WC predicts that orthorhombic Cs3AuIBr [Imm2] (remark: doubtful: it includes the strain energy of another functional's geometry) has an energy of mixing from Cs3AuI2 and Cs3AuBr2 in the Immm structure of 3.493 meV/atom.
PBEsol gives monoclinic Ni10SnGe [C2/m] an energy of mixing from Ni5Sn and Ni5Ge in the Cmmm structure of 11.72 meV/atom, a Poisson's ratio (Hill average) of 0.341, a longitudinal speed of sound in a polycrystal of 5.686 km/s, a transverse speed of sound in a polycrystal of 2.794 km/s and an elastic Debye temperature of 416.8 K.